Computed values

Formula	Symmetry	Theory	Remark	Formation energy per atom [eV atom⁻¹]
TaNbIr10	C2/m	r2SCAN+SOC	doubtful: it includes the strain energy of another functional's geometry	-0.43
tetragonal Sr2RhCdN	P4/mmm, no. 123	MACE-MPA-0 (machine-learned potential)	-	-0.42
orthorhombic GaAlTe3	Cmc2_1, no. 36	MACE-MPA-0+D3(BJ) (machine-learned potential)	-	-0.33
Sc2CdGa2	P4/mbm	LDA	doubtful: it includes the strain energy of another functional's geometry	-0.57
tetragonal Ce3ZnN	P4/mmm, no. 123	SevenNet-0 (machine-learned potential)	doubtful: it relaxed to a cell whose proportions differ from the given one's by over 8%	-0.67
TiZr2S5Se	Cm	PET-OMat-S+D3(BJ) (machine-learned potential)	-	-1.52
monoclinic In2ZrTiF10	C2/m, no. 12	PBEsol	-	-2.99
trigonal GaAl5P5Sb	P3m1, no. 156	PET-OMat-S (machine-learned potential)	-	-0.48